According to r2SCAN + SOC, tetragonal GaCrVO6 (gallium chromium vanadium oxide) (space group P42nm) has a local orbital moment on Cr for spin quantisation along the c axis of -0.027 μ_B, a local orbital moment on V for spin quantisation along the c axis of -0.003 μ_B, an orbital magnetic moment of chromium with spins along the a axis of -0.030 μ_B and an orbital magnetic moment of vanadium with spins along the a axis of -0.001 μ_B.
At the r2SCAN level, orthorhombic intermetallic LaHfCu10 (space group Pmmm) shows an interband contribution to ε2 at 3 eV of 11 and an interband contribution to ε2 at 5 eV of 7.0.
According to r2SCAN, hexagonal Sr5V3O12(O2) (space group P63/m) has a magnetization of 0.036 T.
According to r2SCAN, L12 Fe3Ni (space group Pm-3m) has a shortest Fe–Fe bond length of 2.55 Å and a nearest-neighbour bond length d(Fe–Ni) of 2.55 Å.
At the r2SCAN level, monoclinic AgTiO(AsO4) (space group C2/c) shows a stiffness matrix element C46 of 8.7 GPa.
According to r2SCAN+rVV10, orthorhombic K2PdP2S6 (space group Pnma) has a formation enthalpy of -0.81 eV per atom.
At the r2SCAN+U level, triclinic CdVF6 (cadmium vanadium fluoride) (space group P-1) shows an average volume of cadmium atoms by Bader partitioning of 14.3 Å3, an average volume of vanadium atoms by Bader partitioning of 6.4 Å3 and an average volume of fluorine atoms by Bader partitioning of 14.8 Å3.
At the r2SCAN level, monoclinic CrNpOS2 (space group C2/m) shows a volume per atom of 16.6 Å³ per atom.
At the r2SCAN level, orthorhombic intermetallic CaScGa (space group Pnma) shows a volume per atom of 24.9 Å³ per atom.
According to r2SCAN, triclinic intermetallic Ni13Ga2 (space group P-1) has a volume per atom of 10.8 Å³ per atom.
At the r2SCAN shifted to the HSE06 gap level, NaBaNdSi3O9 (space group P212121) shows a refractive index along the a axis at 589 nm of 1.70, a refractive index n along [010] at λ = 589 nm of 1.68 and a RI at 589 nm (along c) of 1.69.
At the r2SCAN level, tetragonal intermetallic ScPd5In4 (space group P4/mmm) shows a stiffness matrix element C11 of 150 GPa, a stiffness matrix element C12 of 121 GPa, a stiffness matrix element C13 of 116 GPa, a stiffness matrix element C33 of 159 GPa, a stiffness matrix element C44 of 54.8 GPa and a stiffness matrix element C66 of 62.5 GPa.